Q: What does rev-vdW-DF2 give for the CFCOH adsorbate on Ru(0001)?
A: The shortest interfacial C–Ru bond, adsorbate C to surface Ru is 2.02 Å, the oxygen–hydrogen bond length in the adsorbate is 0.98 Å, the oxygen–carbon bond length in the adsorbate is 1.34 Å, the C–C bond length in the adsorbate is 1.42 Å and the carbon–fluorine bond length in the adsorbate is 1.37 Å.